First-principles data

compound & symmetry & case & method & remark & computed band gap E_g [eV] \\
\hline
(100)-oriented Zr2TaSi2 surface & P4/mbm & 13.7 Å thick film & r2SCAN+SOC & - & 0.0 \\
(100)-oriented TiMoVO6 surface & P4_2nm & 9.4 Å thick film & HISS & - & 1.0 \\
(001)-oriented PdAu2Al6 surface & Immm & 6.3 Å thick film & r²SCAN & - & 0.0 \\
TaNb2Mo5 & I4/mmm & (100) surface, 4.5 Å film & HSE12s & - & 0.0 \\
(10-10)-oriented Y3MnAl3Si2 surface & P-62m & 17.7 Å thick film & PBEsol & not the ground state & 0.0 \\
TaAsTe & Immm & - & MS0 & - & 0.0 \\
LaMoN2 & P4/mmm & - & HSE06 & - & 0.0 \\
Y3CuO & Cmcm & - & HSE06 & - & 0.0 \\
(11-20)-oriented Ba2AuN surface & R3m & 4.0 Å thick film & HSE06 & - & 1.7 \\
Ba2SrGaO & P4/mmm & - & HISS & - & 0.0 \\
SrCa2In2As4 & C2/m & - & HSE06 & - & 1.0 \\
Ta5Ru & P4/mmm & (110) surface, 9.1 Å film & HSE06 & - & 0.0 \\
(110)-oriented NbPt2 surface & I4/mmm & 9.6 Å thick film & HISS & - & 0.0 \\
Ru6Al4SiGe & C2/m & - & r2SCAN+rVV10 & - & 0.0 \\
RuAgCu2 & P3m1 & - & LDA & - & 0.0 \\
(11-20)-oriented In2Ga2PSb3 surface & P3m1 & 6.5 Å thick film & HSE06 & - & 1.2 \\
Sc2Rh4Pt2B & I4/mmm & - & HISS & - & 0.0 \\
RbNaCdO2 & - & slab model of the (001) surface, roughly 7 angstroms thick, using the ordered phase's crystallographic axes, outermost rubidium atoms replaced by cesium & r²SCAN & - & 1.7 \\
(110)-oriented Sc3Ni2Ga surface & P4/mmm & 6.7 Å thick film & LDA & - & 0.0 \\
HfZr4C4N & I4/mmm & - & HISS & - & 0.0 \\
CuAg3Nb4O12 & P1 & - & r2SCANh & - & 1.5 \\
RbCdInCl6 & P312 & - & PBEsol & - & 3.6 \\
(110)-oriented MgMnAu2 surface & P4/mmm & 11.3 Å thick film & HSE06 & - & 0.0 \\
HfNb2CN2 & I4mm & (100) surface, 9.4 Å film & HISS & - & 0.0 \\